Formula	Case	Method	Remark	Se 4p character of the added electron's orbital in the dissociated anion [%]	Root-mean-square radius of the orbital occupied by the excess electron in the dissociated anion [Å]
gaseous SeMe(NHMe)	name: methyl(methylamido)selenium	ωB97M-V//ωB97X-D3(BJ)	the ion is at best metastable	95	1.6